Simulation summary

When the gas-phase dissociative electron attachment e⁻ + EtCOOH → CH2C(O)OH⁻ + CH3 (parent molecule: propionic acid) is calculated with r2SCAN-D4//ωB97X-D3(BJ) (remark: not checked against measurements), the thermochemical threshold Eth(0 K) is 1.70 eV.
When a Zn atom (bonded to 6 O; to 5 O without the defect; 3.98 Å from the defect) at interstitial H (charge -1; as H on metal; nearest metals Zn at 1.7 Å, Zn at 1.8 Å, In at 2.2 Å, Zn at 2.5 Å and In at 3.2 Å) in InGaZnO4 in the amorphous phase is calculated with r2SCAN (remark: such values missed their lab check; a learned potential made the glass; usually not the lowest form at this charge), the nuclear quadrupole coupling constant C_Q of ⁶⁷Zn is 9.4 MHz and the electric field gradient asymmetry parameter is 0.56.
We ran r2SCAN + a Boltzmann size-effect model on hexagonal AlTa3C2 (P63/mmc, hexagonal) (monocrystalline with (0001) top facet, current flow in the plane of that facet and normal to [11-20], zero surface specularity) (remark: not checked against measurements; its bulk resistivity comes from a calculation that missed its lab check) and found that its line resistivity at 295 K (5 nm CD, aspect ratio 1) is 150 μΩ·cm, its line resistivity at 295 K (10 nm CD, aspect ratio 1) is 88.3 μΩ·cm and its line resistivity at 295 K (20 nm CD, aspect ratio 1) is 56.3 μΩ·cm.
When hexagonal Mo3BaSe3 (P63/m, hexagonal) (r2SCAN-optimized geometry) is calculated with r2SCAN + Boltzmann transport with a constant mean free path (remark: not checked against measurements), the relative resistivity change in a transverse magnetic field (orbital effect, averaged over three axes, B times mean free path of 100 T nm) is 2.1 %, the relative resistivity change in a transverse magnetic field (orbital effect, averaged over three axes, B times mean free path of 1000 T nm) is 59 %, the longitudinal orbital magnetoresistance Δρ/ρ at Bℓ = 100 T nm, averaged over three axes is 0.93 % and the longitudinal orbital magnetoresistance Δρ/ρ at Bℓ = 1000 T nm, averaged over three axes is 22 %.
When the reaction SiCl3N(CH3)2* → N(CH3)2* + SiCl3* on Si/Ti-terminated C54-TiSi2(131) (axes a < b < c) is calculated with harmonic transition-state theory on RPBE//rev-vdW-DF2 (remark: only an estimate, as no saddle converged; further bonds break past the saddle), the log10(k_rev/s⁻¹) at 300 °C, per site at unit coverages is -8.8 and the log10 of the reaction probability per gas-surface collision at 300 °C is -14.5.
When Si3Ge (P-4m2) with In on 12.5% of the Ge sites (1.5×10²¹ cm⁻³) (ordered alloy, periodic array of neutral dopants, at the undoped r2SCAN lattice, no spin-orbit coupling) is calculated with TASK on r2SCAN geometries (remark: the same calculation in HSE06 missed its lab check), the calculated doping-induced band gap change between the host-like band edges is -0.203 eV.
We ran PBEsol ΔSCF on r2SCAN+rVV10 geometries on a C atom (in C2H5S; bonded to 2 H, C and S) of reacted EtSH (split into C2H5S (on Mo) and H (on Mo)) on Mo(110) surface with a 1/2 ML (2×1) oxygen overlayer in threefold sites (adsorbed at an areal density of 0.89/nm²) (remark: its lab check passed, but had no case like this; other products may be lower) and found that its C 1s core-level binding energy relative to EF (calibrated against one experimental peak) is 284.66 eV.
When the gas-phase reaction SeI → Se + I is calculated with ωB97M-V//PBE0-D3(BJ) (remark: spin-orbit coupling is treated only roughly), the bond dissociation enthalpy at 298 K is 177.0 kJ/mol, the reaction free energy at 298 K and 1 bar is 149 kJ/mol, the reaction free energy at 500 K and 1 bar is 130 kJ/mol and the reaction free energy at 700 K and 1 bar is 110 kJ/mol.
When a 5-layer stack of WSe2 in AbA BcB CaC AcA CaC stacking (stacking listed bottom to top, anions in uppercase) is calculated with rev-vdW-DF2 with spin-orbit coupling (remark: not checked against measurements), the ΔV (electrostatic potential averaged over atomic sites, layer 2 − layer 1, counted from the bottom) is -42.3 mV, the ΔV (electrostatic potential averaged over atomic sites, layer 3 − layer 2, counted from the bottom) is -52.3 mV, the ΔV (electrostatic potential averaged over atomic sites, layer 4 − layer 3, counted from the bottom) is -1.5 mV and the ΔV (electrostatic potential averaged over atomic sites, layer 5 − layer 4, counted from the bottom) is -9.3 mV.
When Ta(CH3O)3(NH)* decomposition to Ta(CH3O)3* and NH* over the N-terminated (10-11) facet of epsilon-TaN is calculated with rev-vdW-DF2 (remark: this method missed its lab check; the saddle has no imaginary mode on a rigid slab), the transition-state energy relative to the adsorbed reactant is 0.55 eV.
When anatase TiO2 co-doped with 2 Y and 1 Mo on Ti sites per 8 formula units (most stable of the configurations tested, unstressed P1 structure, axes as in ideal anatase with a ≤ b, single-domain constant-strain values at 0 K) is calculated with LDA (remark: the same calculation in r2SCAN+rVV10 missed its lab check; the anatase cell is partly reconstructed; the cell is polar, so this may be a frozen ferroelectric's response), the lowest eigenvalue of ε(0) is 16.0, the median eigenvalue of the static permittivity tensor εs is 27.2 and the ε_static (largest eigenvalue) is 93.1.
We ran HSE06+rVV10 on r2SCAN+rVV10 geometries on one Li atom on free-standing monolayer 1H-WS2 with one W vacancy (where it lands, in a periodic sheet of 80 atoms) and found that its E_HOMO vs. vacuum level on the side with the atom is -5.48 eV and its LUMO energy relative to the vacuum level on the atom's side is -4.80 eV.
We ran LAK on r2SCAN geometries on an O atom (bonded to 2 In and 2 Zn; 3.95 Å from the defect) at interstitial H (charge -1; as a hydroxyl; nearest metals In at 2.3 Å, Zn at 2.5 Å, In at 2.6 Å, Zn at 2.8 Å and In at 2.9 Å) in amorphous indium gallium zinc oxide with an atomic ratio of In:Ga:Zn = 4:2:3 (remark: such values missed their lab check; a learned potential made the glass; metals trap two of the electrons, and in HSE06 such forms are almost never as stable as charge +1; includes a lasting rearrangement of the glass; the sign means little, as η is near 1) and found that its nuclear quadrupole coupling constant C_Q of ¹⁷O is -1.62 MHz.
When gas-phase Fe(PF3)2⁺ production via e⁻ + Fe(PF3)3 → Fe(PF3)2⁺ + PF3 + 2e⁻ is calculated with B2GP-PLYP-D3(BJ)//ωB97X-D3(BJ) (remark: not checked against measurements; spin-contaminated), the thermochemical threshold Eth(0 K) is 7.85 eV.
When a free pair of neutral magnesium and xenon atoms (lowest state found, a positive value means Xe is the positive end of the dipole) is calculated with scalar-relativistic r2SCAN, the dipole moment at a separation of 1.8 Å is 5.69 D, the dipole moment at a separation of 2 Å is 5.64 D, the dipole moment at a separation of 2.2 Å is 5.28 D, the dipole moment at a separation of 2.4 Å is 4.66 D, the dipole moment at a separation of 2.6 Å is 3.91 D and the dipole moment at a separation of 2.8 Å is 3.14 D.
When tetragonal Zn12Y (I4/mmm, tetragonal) (r2SCAN-optimized geometry) is calculated with r2SCAN + Boltzmann transport with a constant mean free path (remark: not checked against measurements), the relative resistivity change in a transverse magnetic field (orbital effect, averaged over three axes, B times mean free path of 100 T nm) is 2.9 %, the relative resistivity change in a transverse magnetic field (orbital effect, averaged over three axes, B times mean free path of 1000 T nm) is 73 %, the longitudinal orbital magnetoresistance Δρ/ρ at Bℓ = 100 T nm, averaged over three axes is 1.9 % and the longitudinal orbital magnetoresistance Δρ/ρ at Bℓ = 1000 T nm, averaged over three axes is 31 %.
When the reaction SiH3CH3(g) → SiH3* + CH3* (dissociative adsorption) at the two atoms of one dimer (bare Ge and bare Ge) on H-terminated Si(001)-(2×1) except at the reaction site (2.36 nm² supercell) is calculated with transition-state theory on HSE06-D3(BJ)//r2SCAN+rVV10 (remark: r2SCAN+rVV10 missed its lab check on barriers), the lg(k/s⁻¹), adsorbed state → TS, at 800 °C is 5.3 and the lg(k/s⁻¹), adsorbed state → TS, at 1000 °C is 6.4.
When the Na_Al defect in zinc blende AlP (charge state -2, free-carrier scattering neglected, defect concentration 1 × 10²⁰ cm⁻³) is calculated with HSE06 (partly with r2SCAN force constants) + T-matrix and Boltzmann transport (remark: the same calculation in r2SCAN missed its lab check on dopants that give free carriers; the defect's scattering is probably a little low), the mean defect-induced phonon scattering rate at 1 THz is 0.31 ns⁻¹, the mean defect-induced phonon scattering rate at 1.5 THz is 2.0 ns⁻¹, the mean defect-induced phonon scattering rate at 2 THz is 16 ns⁻¹, the mean defect-induced phonon scattering rate at 3 THz is 100 ns⁻¹, the mean defect-induced phonon scattering rate at 4 THz is 120 ns⁻¹ and the mean defect-induced phonon scattering rate at 6 THz is 92 ns⁻¹.
When the 60 In atoms in amorphous In-Zn oxide (In:Zn = 5:1) (defect-free, quenched sample 2) is calculated with LAK on r2SCAN geometries (remark: such values missed their lab check, which had only other elements; a learned potential made the glass), the mean absolute C_Q(¹¹⁵In) (all sites) is 197 MHz, the ¹¹⁵In QCC C_Q (mean magnitude over the 31 atoms with an oxygen coordination number of 5) is 206 MHz and the ¹¹⁵In QCC C_Q (mean magnitude over the 28 atoms with an oxygen coordination number of 6) is 190 MHz.
We ran transition-state theory on HSE06-D3(BJ)//r2SCAN+rVV10 on the reaction O-H* + Hf(NO3)4 → O-Hf(NO3)3* + HNO3 at a full inhibitor layer of bis(dimethylamino)dimethylsilane (bound by SiMe2(NMe2)2 + H* → SiC4H12N* + C2H7N; 2.1 per nm²), less one molecule per cell, on amorphous SiO2 with 4.1 OH/nm² (1.45 nm² supercell, gas pressure 10 Pa) (remark: not checked against measurements; one patch of a glass that a learned potential made; the reference layer relaxed to a lower form; the slab has a lower form; with estimated vibrations) and found that its lg(r_net / s⁻¹) per site, competing pathways excluded, T = 150 °C is 2.7, its lg(r_net / s⁻¹) per site, competing pathways excluded, T = 250 °C is 1.7 and its lg(r_net / s⁻¹) per site, competing pathways excluded, T = 350 °C is 1.0.
We ran rev-vdW-DF2 on WCl2 adsorbed on the W(110) surface and found that its net charge of the adsorbed species by Bader analysis is -0.64 e, its change in work function due to adsorption of one adsorbate per 1.14 nm² is -0.27 eV and its highest harmonic wavenumber of the adsorbate is 323 1/cm.
We ran HSE06 (partly with r2SCAN force constants) + T-matrix and Boltzmann transport on the P_Al defect in α-Al2O3 (q = -2, P relaxed off-site, no electron–phonon scattering, defect density 1e20 cm⁻³) (remark: the same calculation in r2SCAN missed its lab check on dopants that give free carriers; the defect's scattering is probably a little low) and found that its mean defect-induced phonon scattering rate at 2 THz is 3.1 ns⁻¹, its mean defect-induced phonon scattering rate at 3 THz is 53 ns⁻¹, its mean defect-induced phonon scattering rate at 4 THz is 66 ns⁻¹, its mean defect-induced phonon scattering rate at 6 THz is 340 ns⁻¹, its mean defect-induced phonon scattering rate at 8 THz is 260 ns⁻¹ and its mean defect-induced phonon scattering rate at 12 THz is 240 ns⁻¹.
We ran PBE0-D3(BJ)//ωB97X-D3(BJ) on the Lu + I dissociation channel of the isolated LuI molecule (remark: not checked against measurements; includes a large, rough spin-orbit shift; an atom's spin-orbit lowering may be too small) and found that its bond strength (BDE, 0 K) is 3.95 eV.
We ran r2SCAN on the (Zn_i–Ag_Zn) defect complex in zincite (ZnO) (charge state +1) and found that its Zn Bader charge (one atom, 1.2 Å from the defect center) is 1.21 e, its 2-atom average of the O net atomic charge (Bader) at 1.9 Å from the defect center is -1.24 e, its O Bader charge (one atom, 2.4 Å from the defect center) is -1.26 e, its O Bader charge (one atom, 2.9 Å from the defect center) is -1.22 e, its 2-atom average of the Zn net atomic charge (Bader) at 3.1 Å from the defect center is 1.26 e and its O Bader charge (one atom, 3.1 Å from the defect center) is -1.30 e.
When SiHCl2 dissociation into SiCl2 and H on NbSi2(10-12) is calculated with non-spin-polarized r2SCAN+rVV10//rev-vdW-DF2 in VASP (remark: the same calculation in rev-vdW-DF2 missed its lab check; these minima needn't be the lowest), the forward barrier height from the neighbouring reactant-side minimum to the transition state is 0.308 eV and the reverse activation barrier from the local minimum immediately after the transition state is 0.290 eV.
When the reaction Al(CH3)(Cp)* → Al(CH3)* + (Cp)* on Al/Ni-terminated NiAl(110) is calculated with optB88-vdW//rev-vdW-DF2 (remark: this method puts whole depositions too far uphill), the ΔrE for separately adsorbed species is 0.02 eV.
We ran HSE06 on r2SCAN geometries on an O atom (bonded to 2 In and 2 Ga; 3.71 Å from the defect) at an O vacancy holding one H (charge -1; as H on metal; the missing O was bonded to 4 In; nearest metals In at 2.0 Å, In at 2.1 Å, In at 2.2 Å, In at 2.8 Å and Ga at 3.3 Å) in amorphous In-Ga-O with In:Ga = 1:2 (remark: such values missed their lab check; a learned potential made the glass; metals trap two of the electrons, and in HSE06 such forms are almost never as stable as charge +1) and found that its nuclear quadrupole coupling constant C_Q of ¹⁷O is 3.17 MHz.
We ran ωB97M-V/SMD//B3LYP-D4 on the wet-etch step in which aqueous F⁻ breaks the Ge-O bond of the GeO2 cluster model Ge(OH)F2-OGe(OH)3 (associative attack at 1 molar etchant, with 3 more water molecules included explicitly) (remark: this method missed its lab check; the change with temperature is unreliable) and found that its maximum Gibbs energy rise from the reactants or any minimum to a later transition state at 80 °C is 28.3 kJ/mol and its log10 of the pseudo-first-order Eyring rate constant per bond in s⁻¹ at 80 °C and 1 mol/L etchant is 8.7.
When the reaction SiClI3* → SiClI2* + I* on Si-terminated TiSi(210) (axes b < c < a) is calculated with harmonic transition-state theory on r2SCAN+rVV10//rev-vdW-DF2 (remark: the same calculation in rev-vdW-DF2 missed its lab check on barriers; it probably has a faster way to split), the log10(k_rev/s⁻¹) at 300 °C, per site at unit coverages is 3.4 and the log10 of the reaction probability per gas-surface collision at 300 °C is 0.0.
When an O vacancy near the interface of HfO2/SiO2 on Si(110) (2.5 Å into the amorphous SiO2 from interface 1, the upper (110) face of Si against SiO2, at a site bonded to 2 Si) is calculated with r2SCAN (remark: one site in one model; not converged with the cell's size; the same calculation in HSE06 missed its lab check), the effective correlation energy U_eff at charge state +1 is -3.19 eV.
When Mg-Ge co-doped wurtzite AlN with 12.5% Mg and 12.5% Ge on the cation sites (zero stress, one Al36Mg6Ge6N48 special quasirandom structure (SQS), single-domain) is calculated with PBEsol (remark: not checked against measurements), the piezoelectric stress coefficient e33 is 1.47 C/m2, the piezoelectric stress coefficient e31 is -0.60 C/m2, the piezoelectric stress coefficient e15 is -0.35 C/m2 and the e31,f piezoelectric coefficient of a substrate-clamped film is -1.06 C/m2.
We ran TASK on an O-vacancy defect with SH added, near the a-HfO2/a-In2O3 heterointerface (at a depth of 0.6 Å in amorphous In2O3 from interface 1) (remark: one site in one model; one charge is only metastable; the glass itself may hold the carrier; the passivant doesn't stay bonded at the defect; includes a wider rearrangement of the stack; the same calculation in HSE06 missed its lab check) and found that its Et − Ev (+3/+2), a-In2O3 is 2.42 eV.